Simulation summary

## Ag3GaP2O8 [C2/m]
DFT-LDA results
me*: 0.48 m_e

## CsRb2InBr3Cl [Pm]
SCAN+rVV10 results
me*: 0.69 m_e

## LaMnNbO6 [P312]
GGA-PBEsol results
remark: doubtful
me*: 5.50 m_e

## Zn3S2Te [P3m1]
GGA-PBEsol results
remark: doubtful: the gap is so narrow that the bands may be inverted
me*: 0.11 m_e

## gallium orthotantalate [I41md]
DFT-LDA results
me*: 0.84 m_e

## Cd3Zn2STe4 [Imm2]
GGA-PBEsol results
me*: 0.07 m_e

## In2ZnHfN4 [Pm]
HISS results
me*: 0.25 m_e

## CaSiF6 [Fm-3m]
SCAN+rVV10 results
me*: 0.63 m_e

## V4Se4BrCl3 [Cm]
rVV10 results
remark: doubtful
me*: 2.08 m_e

## KCa2InBr6 [R3]
r2SCAN meta-GGA results
me*: 0.73 m_e

## BaPbLu4O8 [Amm2]
r2SCAN+rVV10 results
me*: 0.71 m_e

## CaPtH4 [Immm]
MS2 results
me*: 0.25 m_e

## LaAuS2 [C2/m]
GGA-PBEsol results
me*: 0.39 m_e

## BaPdH6 [R-3m]
revTPSS results
me*: 0.39 m_e

## Cs2LiAlCl6 [Fm-3m]
vdW-DF-cx results
me*: 0.52 m_e

## Li3H3ICl2Br3 [Cm]
DFT-LDA results
me*: 0.35 m_e